1. *AlH(CH3)2Cl + *NiCl → *AlH(CH3)Cl + *Ni(CH3)Cl on Al-terminated NiAl(100): rev-vdW-DF2 Al-C bond length in the transition state (breaking bond) 3.39 Å, d(C–Ni) at the transition state for the incipient bond 3.41 Å, magnitude of the imaginary vibrational wavenumber at the saddle point, slab kept rigid 126 1/cm, net atomic Bader charges summed over the adsorbate in the transition state -3.83 e, zero-point energy correction to the forward activation energy -0.04 eV
2. amorphous In-Ga-Zn oxide (In:Ga:Zn = 1:3:2), O atom (bonded to 1 In and 2 Ga; 2.96 Å from the defect) at an O vacancy holding one H (charge -1; as H on metal; the missing O was bonded to 2 Ga and 1 Zn; nearest metals Ga at 1.6 Å, Zn at 1.7 Å, Ga at 1.9 Å, Ga at 2.9 Å and Zn at 3.4 Å): r²SCAN (remark: not checked against measurements; a learned potential made the glass; it may ionize in a larger cell; metals trap two of the electrons, and in HSE06 such forms are almost never as stable as charge +1; without the cell's charged background, about 0.2 eV higher per unit of positive charge; with the core hole its sign may differ) O 1s BE shift (initial state only) vs. mean O BE of the defect-free film -0.33 eV, defect-induced initial-state shift in the O 1s binding energy of the same atom -0.05 eV
3. SiTa2 (space group I4/mcm, #140), free-standing [001] NW (diameter 0.85 nm), 18 atoms per unit cell, composition Ta12Si6: r²SCAN (remark: magnetic here, unlike the bulk, perhaps spuriously; functionals differ widely on its moments) density of states at the Fermi level 0.501 states/(eV atom)
4. wurtzite OZn (space group P63mc, #186), defect pair of a Zn monovacancy and the H interstitial (V_Zn–H_i), total magnetization (μB): 1 for q = 0, 0 for q = -1: HISS (remark: this method missed its lab check) (0/-1) level relative to the valence band maximum 1.18 eV, (0/-1) level's depth below the conduction band minimum 2.28 eV
5. C_O-H complex near the a-HfO2/a-In3GaZn2O8 interface, 2.5 Å into the a-In3GaZn2O8 from interface 1: r²SCAN (remark: one site in one model; includes a wider rearrangement of the stack; its depth differs with its charge; the passivant doesn't stay bonded at the defect; not checked against measurements) binding energy (positive if bound) relative to interstitial H 6.3 Å into the amorphous In3GaZn2O8, Fermi level at the VBM of amorphous In3GaZn2O8 -0.68 eV, H binding energy relative to interstitial H 6.3 Å into a-In3GaZn2O8, positive if bound, EF at midgap of a-In3GaZn2O8 -0.68 eV, binding energy (positive if bound) relative to interstitial H 6.3 Å into the amorphous In3GaZn2O8, Fermi level at the CBM of amorphous In3GaZn2O8 -0.68 eV
6. Al3Sc (space group Pm-3m), Cd migration by the vacancy mechanism, on Al's site, paired with a vacancy of Al: RPBE on r²SCAN geometries (remark: the same calculation in r2SCAN missed its lab check) Q at fixed vacancy concentration 0.91 eV
7. amorphous indium gallium oxide with an atomic In:Ga ratio of 1:2, Ga atom (bonded to 4 O; to 5 O without the defect; 2.89 Å from the defect) at an O vacancy holding one H (charge +1; as H on metal; the missing O was bonded to 3 Ga; nearest metals Ga at 1.6 Å, Ga at 2.8 Å, Ga at 2.9 Å, In at 3.1 Å and Ga at 3.5 Å): HSE06 on r²SCAN geometries (remark: such values missed their lab check; a learned potential made the glass; the sign means little, as η is near 1) ⁷¹Ga quadrupolar coupling constant C_Q -27.1 MHz
8. amorphous Al2O3 on (-201) β-Ga2O3, Al atom (bonded to 4 O at 1.85 to 1.93 Å; 1.7 Å from the defect's centre; 4.1 Å into the amorphous Al2O3 from the interface) at an O vacancy (charge 0; 4.4 Å into the amorphous Al2O3 from the interface) in a stack: HSE (remark: one small model of the interface; the glass has partly ordered) IAO partial charge on Al in the ground state 0.95 e